{"compound": "α-cristobalite SiO2(101) with a single-silanol density of 4.9 nm⁻²", "system": "gain peak (mostly the antisymmetric C-H stretch of CH3 bonded to C) in the infrared difference spectrum (after less before, reacting groups only, field normal to the surface, 20 cm-1 line width) of the step O-H* + Mo(NtBu)2(NMe2)2 → O-Mo(NtBu)2(NMe2)* + HNMe2, 1.6 nm² cell", "method": "r2SCAN+rVV10", "remark": "such values missed their lab check in r2SCAN+rVV10; the product may have lower forms", "harmonic wavenumber [cm-1]": 3104}
{"compound": "Mo(110) (clean surface)", "system": "reaction MoF6 → MoF4* + F* + F* (in which further bonds part too), 1.12 nm² cell, gas at 10 Pa", "method": "transition-state theory on optB88-vdW//r2SCAN+rVV10", "remark": "r2SCAN+rVV10 missed its lab check on sticking probabilities; other bonds change too; with estimated vibrations", "log10 of the net rate per site in s⁻¹, ignoring competing reactions (150 °C)": 4.2, "log10 of the net rate per site in s⁻¹, ignoring competing reactions (250 °C)": 4.2, "log10 of the net rate per site in s⁻¹, ignoring competing reactions (350 °C)": 4.2, "log10 of the net rate per site in s⁻¹, ignoring competing reactions (450 °C)": 4.1}